DFT results

Task: estimate the rev-vdW-DF2 result for Al(C2H5)3 adsorbed on Al-terminated RuAl(100) precovered with 1.9 tmm per nm² (1.07 nm² cell, tmm: trimethylenemethane).
Answer: nearest-neighbour distance from adsorbate Al to surface Al 2.60 angstrom, shortest interfacial Al–Ru bond, adsorbate Al to surface Ru 2.74 angstrom, shortest interfacial C–Al bond, adsorbate C to surface Al 2.27 angstrom, longest Al-C bond length in the adsorbate 2.15 angstrom and maximum C–C bond distance in the adsorbate 1.54 angstrom

Q: What does rev-vdW-DF2 give for Al(CH3CH(CH2)CH3)2 adsorbed on Al-terminated γ-TiAl(110) (remark: some starts fell apart, so it may be short-lived)?
A: The nearest-neighbour distance from adsorbate Al to surface Al is 2.59 angstrom, the shortest interfacial Al–Ti bond, adsorbate Al to surface Ti is 2.73 angstrom, the shortest interfacial C–Al bond, adsorbate C to surface Al is 2.29 angstrom, the longest Al-C bond length in the adsorbate is 2.20 angstrom and the maximum C–C bond distance in the adsorbate is 1.54 angstrom.

Q: What does rev-vdW-DF2 give for Al(C2H5)2Br/Al3Sc(111) with mixed Al/Sc termination (remark: some starts fell apart, so it may be short-lived)?
A: The nearest-neighbour distance from adsorbate Al to surface Al is 2.89 angstrom, the shortest interfacial Al–Sc bond, adsorbate Al to surface Sc is 3.28 angstrom, the shortest interfacial Br–Sc bond, adsorbate Br to surface Sc is 2.70 angstrom, the intra-adsorbate Al–Br bond length is 2.48 angstrom, the intra-adsorbate Al–C bond length is 2.01 angstrom and the C-C bond length of the adsorbed species is 1.53 angstrom.

Q: What does rev-vdW-DF2 give for Al(CH3)Cl on the Al-terminated (001) surface of θ-phase CuAl2?
A: The nearest-neighbour distance from adsorbate Al to surface Al is 2.61 angstrom, the shortest interfacial Cl–Al bond, adsorbate Cl to surface Al is 2.38 angstrom, the intra-adsorbate Al–C bond length is 1.97 angstrom, the intra-adsorbate C–H bond length is 1.10 angstrom and the intra-adsorbate Al–Cl bond length is 2.34 angstrom.

Q: What does rev-vdW-DF2 give for AlHCl adsorbed on Al-terminated Al3Ta(110)?
A: The nearest-neighbour distance from adsorbate Al to surface Al is 2.62 angstrom, the shortest interfacial Al–Ta bond, adsorbate Al to surface Ta is 2.64 angstrom, the shortest interfacial H–Al bond, adsorbate H to surface Al is 1.78 angstrom, the intra-adsorbate Al–Cl bond length is 2.13 angstrom and the intra-adsorbate Al–H bond length is 1.77 angstrom.

Q: What does rev-vdW-DF2 give for Al(N(CH3)2)(C2H5)2 fragment on the aluminum-terminated Al3Ti(110) surface (remark: some starts fell apart, so it may be short-lived)?
A: The nearest-neighbour distance from adsorbate Al to surface Al is 2.81 angstrom, the shortest interfacial Al–Ti bond, adsorbate Al to surface Ti is 3.29 angstrom, the shortest interfacial N–Al bond, adsorbate N to surface Al is 2.00 angstrom, the longest Al-C bond length in the adsorbate is 2.03 angstrom, the maximum C–C bond distance in the adsorbate is 1.54 angstrom and the intra-adsorbate Al–N bond length is 1.99 angstrom.